First-principles data

| formula | system | functional | remark | result |
|---|---|---|---|---|
| zircon-type hafnium silicate | Pb$_{Si}$ defect | HSE06 | this charge state isn't settled | distance from the Pb atom to its nearest neighbour, O (charge +4) 1.95 Å; displacement of the Pb atom from the lattice site (charge +4) 1.62 Å; distance from the Pb atom to its nearest neighbour, O (charge +3) 1.93 Å; displacement of the Pb atom from the lattice site (charge +3) 1.34 Å; distance from the Pb atom to its nearest neighbour, O (charge 0) 1.92 Å; displacement of the Pb atom from the lattice site (charge 0) 0.15 Å |
| anatase (titanium dioxide) | Pb$_{Ti}$ defect | r²SCAN | - | distance from the Pb atom to its nearest neighbour, O (charge 0) 2.06 Å; displacement of the Pb atom from the lattice site (charge 0) 0.00 Å |